According to PBE, the (112̄0) face of ordered Mg₀.₅Zn₀.₅S₀.₅Se₀.₅ (P3m1, #156) (10.1 Å thin film) has an ionization potential of 6.0 eV.
According to HSEsol, a nanosheet of ordered W₀.₅Mo₀.₅Se₁.₅Te₀.₅ (Pmn2₁, #31) (2L) (remark: doubtful) has an ionization potential of 5.7 eV.
At the PBE+D3 level, the (112̄0) face of ordered Si₀.₅Ge₀.₂₅Sn₀.₂₅ (R3m, #160) (4.1 Å slab, dangling bonds saturated with H) shows an ionization potential of 5.0 eV.
According to PBEsol, the (0001) surface of Lu2S3 (R-3c) (12.0 Å film) has an ionization potential of 7.1 eV.
According to r2SCAN, the (112̄0) face of LiAgCl₂ (R3m, #160) (8.0 Å thin film) has an ionization potential of 6.8 eV.
According to PBE+D3(BJ), a nanosheet of ordered W₀.₅Mo₀.₅SSe (Cm, #8) (2L) has an ionization potential of 5.1 eV.
At the r2SCAN level, the (100) surface of Cd2ZnS2Se (I-4m2) (4.1 Å film) shows an ionization potential of 5.9 eV.
According to PBE, the (110) face of rocksalt SrS (Fm3̄m, #225) (10.7 Å thin film) has an ionization potential of 4.0 eV.
At the HSE06 level, the (100) face of ordered SnS₀.₅Se₀.₅ (Pmn2₁, #31) (8.2 Å thin film) shows an ionization potential of 5.5 eV.
According to r2SCAN, the (001) face of GaAlS₃ (C2/m, #12) (13.5 Å thin film) has an ionization potential of 6.8 eV.
According to PBE, the (112̄0) face of ordered In₀.₈Al₀.₂P₀.₄As₀.₆ (R3m, #160) (8.5 Å thin film) has an ionization potential of 5.1 eV.
In the lab, SiO2 (amorphous) shows an ionisation energy of 9.4 eV. At the r2SCAN level, the (100) face of rutile-type SiO₂ (8.5 Å thin film) shows an ionization potential of 9.1 eV.